At the r²SCAN level, MnRh4 (space group I4/m) (remark: the crystal is unstable) shows a ΔE for release of Mn(s) of 0.66 eV per Mn atom.
According to r²SCAN, monoclinic RhMn3As4 (space group P2/m) (remark: the crystal is unstable) has a ΔE for release of Mn(s) of 0.00 eV per Mn atom.